Simulation summary

a-InGaZnO4 obtained at a quenching rate of 270 K ps⁻¹, In atom (bonded to 4 O; to 5 O without the defect; 2.36 Å from the defect) at an O vacancy holding one H (charge -1; as H on metal; the missing O was bonded to 2 In and 2 Ga; nearest metals Ga at 2.1 Å, In at 2.4 Å, Ga at 2.4 Å, In at 2.8 Å and In at 3.2 Å) / r2SCAN (remark: such values missed their lab check, which had only other elements; a learned potential made the glass; it may ionize in a larger cell; metals trap two of the electrons, and in HSE06 such forms are almost never as stable as charge +1; includes a lasting rearrangement of the glass) / ¹¹⁵In quadrupolar coupling constant C_Q 334 MHz / EFG asymmetry parameter η 0.63